DFT results

unsupported 6-cation-layer Hf0.5Zr0.5O2 (011) slab cleaved from the monoclinic P21/c phase, Hf planes alternating with Zr planes, no capping or adsorbates by r2SCAN+rVV10 (remark: this method missed its lab check) => relative change in interlayer spacing from the bulk value for cation layers 1 and 2 (layer 1 at the surface, mean of the two faces) -18.2 %, relative change in interlayer spacing from the bulk value for cation layers 2 and 3 (layer 1 at the surface, mean of the two faces) 7.0 %, relative change in interlayer spacing from the bulk value for cation layers 3 and 4 (layer 1 at the surface, mean of the two faces) -5.8 %
a free-standing (110) film of 8 cation layers cut from monoclinic (P21/c) ZrO2, with 2 × (O replaced by 2 F) on each face per 39 Å² cell by r2SCAN+rVV10 (remark: not checked against measurements) => relative change in interlayer spacing from the bulk value for cation layers 1 and 2 (layer 1 at the surface, mean of the two faces) 3.9 %, relative change in interlayer spacing from the bulk value for cation layers 2 and 3 (layer 1 at the surface, mean of the two faces) -2.3 %, relative change in interlayer spacing from the bulk value for cation layers 3 and 4 (layer 1 at the surface, mean of the two faces) 2.1 %, relative change in interlayer spacing from the bulk value for cation layers 4 and 5 (layer 1 at the surface, mean of the two faces) -1.1 %
free-standing (111) slab of polar orthorhombic (Pca21) HfO2 with 2 cation layers, polar axis ∥ c, bare, relaxed in-plane cell, as-cut areas, +/− faces defined by as-cut P by r2SCAN+rVV10 (remark: this method missed its lab check; the film left that phase as it relaxed, and what it became depends on the search) => (d_1,2 − d_bulk)/d_bulk for cation planes numbered from the +P face 11.2 %